Hf6As2S (space group C2/m) | DFT-r2SCAN | volume 19.2 Å³ per atom
Ti5V5Si6 (space group Amm2) | DFT-r2SCAN | volume 14.1 Å³ per atom
lithium yttrium bromide (space group C2/c) | r²SCAN+rVV10 | volume 25.5 Å³ per atom
RbNpAu2Sb2 (space group P-3m1) | r²SCAN+rVV10 | volume 29.2 Å³ per atom